First-principles data

Task: estimate the PBEsol result for In1 Sb1(100) (Imm2) (16.8 Å film) (remark: doubtful).
Answer: density of states within about 0.2 eV of the Fermi energy 0.395 states/eV per atom

Task: estimate the PW91 result for ordered RuP₀.₅As₀.₅(010) (Pmn2₁) (5.6 Å film).
Answer: density of states within about 0.2 eV of the Fermi energy 1.114 states/eV per atom

Task: estimate the PBE result for the (11-20) surface of TaNbC2 (P-6m2) (6.1 Å film).
Answer: density of states within about 0.2 eV of the Fermi energy 0.410 states/eV per atom

Q: What does LDA give for Cu1 In4(110) (Ccce) (5.5 Å film) (remark: doubtful)?
A: The density of states within about 0.2 eV of the Fermi energy is 0.540 states/eV per atom.

Q: What does PBEsol give for a slab cut parallel to the (0001) plane of Ge2 Ta1 (about 9 Å thick, with V for the outermost Ta) (remark: doubtful: the average over energy may be far from the value at the Fermi level itself, and can even change the other way)?
A: The density of states within about 0.2 eV of the Fermi energy is 0.684 states/eV per atom.

Q: What does LDA give for Mg1 Pb2 (P-6m2)?
A: The density of states within about 0.2 eV of the Fermi energy is 0.486 states/eV per atom.

Task: estimate the revPBE result for a slab cut parallel to the (111) plane of Rh (about 9 Å thick, with Pt for the outermost Rh).
Answer: density of states within about 0.2 eV of the Fermi energy 1.649 states/eV per atom

Q: What does optB88-vdW give for full-Heusler TiRu₂Al(110) (4.3 Å film)?
A: The density of states within about 0.2 eV of the Fermi energy is 1.095 states/eV per atom.

Task: estimate the revPBE result for In1 Mg5 (P-62m) (remark: doubtful).
Answer: density of states within about 0.2 eV of the Fermi energy 0.418 states/eV per atom

Q: What does PBEsol give for Co1 Pt1 Si4(11-20) (R-3m) (3.9 Å film)?
A: The density of states within about 0.2 eV of the Fermi energy is 0.435 states/eV per atom.

Task: estimate the WC result for K(001) (Im-3m) (15.6 Å film) (remark: doubtful: the k-mesh, or the interpolation on it, may be too coarse).
Answer: density of states within about 0.2 eV of the Fermi energy 0.955 states/eV per atom

Task: estimate the r²SCAN result for ordered RhSi₀.₅Ge₀.₅(010) (Pmc2₁) (6.4 Å film).
Answer: density of states within about 0.2 eV of the Fermi energy 0.387 states/eV per atom